DFT results

At the r²SCAN+rVV10 level, the reaction C (adatom) + Si (top layer) → C (top layer) + Si (adatom) (an adatom's exchange into the top layer) on clean strained-Si (001) surface (2×1, +3.0% in-plane strain) (in-plane supercell area 2.51 nm²) (remark: not checked against measurements; a bare dimer is flat rather than buckled in some state; on this stretched face a flat dimer may be lower) shows an activation barrier of 1.00 eV and a backward reaction barrier of 1.30 eV.

According to RPBE//r²SCAN+rVV10, the reaction Mo(NtBu)2(NMe2)2 → Mo(NtBu)(NMe2)2* + NtBu* (Mo(NtBu)2(NMe2)2 = bis(tert-butylimido)bis(dimethylamido)molybdenum) on clean copper (111) surface (in-plane cell area 1.48 nm²) (remark: r2SCAN+rVV10 missed its lab check on barriers) has an activation energy from the adsorbed state of 1.47 eV and an apparent activation energy relative to the separated reactants of 3.41 eV.

According to r²SCAN+rVV10, the reaction O-H* + O-MoO2Cl* → (O)2MoO2* + HCl (later ligand exchange; following O-H* + MoO2Cl2 → O-MoO2Cl* + HCl; the grafted Mo is bonded to two O and one OH of the surface) on monoclinic HfO2(001) with a bridging hydroxyl coverage of 7.6 OH/nm² (in-plane supercell area 1.06 nm²) (remark: this method missed its lab check on barriers; a lower path may exist; the products lie above the transition state; the saddle covers only part of the step) has an activation barrier of 0.53 eV and a ΔE‡_overall, largest rise from any state to a subsequent one, desorption step included of 1.75 eV.

According to rev-vdW-DF2//r²SCAN+rVV10, the ligand transfer F* + SiCl4 → Cl* + SiFCl3, which hands Cl to a top Zr atom (originally bonded to 6 F) on β-ZrF4(-111) (1.80 nm² cell) (remark: r2SCAN+rVV10 missed its lab check on barriers) has an activation barrier relative to the adsorbed state of 0.98 eV, an ETS relative to the separated reactants of 0.58 eV, a reverse barrier from the adsorbed products of 1.06 eV and a max_(i<j) (Ej − Ei) along the reaction path, including desorption of 0.98 eV.

According to RPBE//r²SCAN+rVV10, the etch step (*Si)GeHCl2 → *SiH + GeCl2(g) (GeCl2 leaving) on H-terminated Si(111) (one H per surface Si atom) (A_cell = 1.15 nm²) (remark: r2SCAN+rVV10 missed its lab check on barriers) has an energy barrier of 1.44 eV and a reverse barrier from the adsorbed products of 1.29 eV.

According to HSE06-D3(BJ)//r²SCAN+rVV10 with a ωB97M-V cluster correction, the etch step (*N)2(*NH)SiF + H2O(g) → (*N)2SiF(OH)···*NH2 (H2O adding across the Si-N back bond (to *NH); biaxially strained by +2%) on NH2/NH-terminated β-Si3N4(0001) (6.0 NH2/nm², 6.0 NH/nm²) (A_cell = 1.56 nm²) (remark: r2SCAN+rVV10 missed its lab check on barriers) has an activation barrier relative to the adsorbed reactants of 1.71 eV, an ETS (relative to separated reactants) of 1.30 eV and a ΔE‡_rev of 0.71 eV.

According to r²SCAN+rVV10, the reaction benzotriazole → C6H5N3* (with its ring open) on clean tungsten (110) surface (in-plane cell area 1.13 nm²) (remark: this method missed its lab check on barriers) has an activation energy from the adsorbed state of 0.13 eV and an apparent activation energy relative to the separated reactants of -4.16 eV.

According to HSE06-D3(BJ)//r²SCAN+rVV10 with a ωB97M-V cluster correction, the etch step (*O)3Si(CH3) + HCl(g) → (*O)2SiCl(CH3) + *OH (HCl breaking the Si-O back bond) on amorphous SiO2 with 4.1 × 10¹⁴ Si-CH3 groups/cm² (reacting Si initially has nearest neighbors O at 1.61, 1.64 and 1.66 Å and C at 1.84 Å and loses its bond to the one at 1.66 Å, 1.45 nm² cell) (remark: r2SCAN+rVV10 missed its lab check on barriers; may include the release of crowding strain; one patch of a glass that a learned potential made; one site of one small amorphous model) has an activation barrier relative to the adsorbed reactants of 1.47 eV, an ETS (relative to separated reactants) of 1.10 eV and a ΔE‡_rev of 2.07 eV.

According to r²SCAN+rVV10, the reaction H2O(g) → OH* + H* (dissociative adsorption; OH goes to the Si atom and H to the Ge atom) at neighbouring atoms of two dimers in one row (bare Si and bare Ge) on clean Si(001) 2×1 (in-plane supercell area 2.36 nm²) (remark: this method missed its lab check on barriers; the adsorbed state is at another site; the path was followed in a higher electronic state) has an activation barrier relative to the adsorbed state of 0.48 eV.

At the r²SCAN+rVV10 level, the reaction GeCl2(g) + H* → GeHCl2* (insertion in a surface bond) at a surface Ge atom on hydrogen-passivated germanium (110) surface (in-plane supercell area 1.36 nm²) (remark: not checked against measurements) shows an activation barrier relative to the adsorbed state of 1.17 eV, a TS energy vs. separated reactants of 0.55 eV and a backward reaction barrier of 1.68 eV.

According to r²SCAN+rVV10, the ligand transfer F* + Ga(CH3)3 → CH3* + GaF(CH3)2, which hands CH3 to a top Al atom (originally bonded to 3 O and 3 F) on surface-fluorinated α-Al2O3(0001), 15.3 F nm⁻² (1.37 nm² slab cell) (remark: this method missed its lab check on barriers) has an activation barrier relative to the adsorbed state of 1.64 eV and an ETS relative to the separated reactants of 1.24 eV.

According to HSE06-D3(BJ)//r²SCAN+rVV10, the ligand transfer O* + Hacnac → O-H* + acnac* (acnac = 4-iminopent-2-en-2-olate), which hands acnac to a top Zr atom (originally bonded to 6 O) on ZrO2(-111) (monoclinic phase, bare surface) (1.33 nm² slab cell) (remark: not checked against measurements; the barrier may be largely the molecule's release from another site) has an activation barrier relative to the adsorbed state of 0.41 eV, an ETS relative to the separated reactants of -1.73 eV and a backward reaction barrier of 0.44 eV.

At the r²SCAN+rVV10 level, the etch step CF4(g) → CF3 (on 1 O and 1 Ti) + F (on 1 Ti) (CF4 breaking its C-F bond) on bare r-TiO2(110) (r = rutile) (1.15 nm² slab cell) (remark: not checked against measurements; sensitive to the slab's thickness) shows an activation barrier relative to the adsorbed state of 2.38 eV, an ETS relative to the separated reactants of 1.95 eV, a backward reaction barrier of 3.75 eV and an overall activation barrier (maximum energy increase from any state to a subsequent one) of 2.38 eV.

At the r²SCAN+rVV10 level, the reaction OH* + AcOH → OAc* + H2O (AcOH = acetic acid) on amorphous Ta2O5 with 4.7 OH per 100 Å² of surface (in-plane cell area 1.27 nm²) (remark: this method missed its lab check on barriers; an approximate top, which may be no true saddle; one patch of a glass that a learned potential made; the slab has a lower form) shows an activation energy from the adsorbed state of 0.36 eV and an apparent activation energy relative to the separated reactants of -1.20 eV.

At the r²SCAN+rVV10 level, the reaction [C6H4N3]* + MoCl5 → Cl* + [C6H4N3]MoCl4* at a full inhibitor layer of benzotriazole (bound by benzotriazole → C6H4N3* + ½ H2; 5.0 per nm²) on clean TiN (100) facet (in-plane cell area 1.78 nm²) (remark: not checked against measurements; a structure isn't fully relaxed; from a constrained structure, not a true saddle; its electronic state is in doubt; the adsorbed precursor is ionized, so this holds only at about one per cell) shows an activation energy from the adsorbed state of 6.15 eV.

At the HSE06-D3(BJ)//r²SCAN+rVV10 level, the reaction O-H* + WF6 → O-WF5* + HF on Cu2O(100) with a bridging OH density of 5.6 nm⁻², as a model of the native oxide on Cu (in-plane cell area 1.43 nm²) (remark: r2SCAN+rVV10 missed its lab check on barriers) shows an activation energy from the adsorbed state of 0.77 eV and an apparent activation energy relative to the separated reactants of 0.08 eV.

At the rev-vdW-DF2 on r²SCAN+rVV10 geometries level, the reaction Si-O + H2O → Si-OH + H-O of one molecule with one Si-O bond in Si4O5N2 with an amorphous structure (bond with the minimum transition-state energy among those sampled) (remark: barely checked against measurements; a learned potential made the glass; probably about 0.2 eV too low, to judge by coupled cluster on molecules) shows an activation energy relative to the molecule's lowest-energy state next to the bond of 0.22 eV.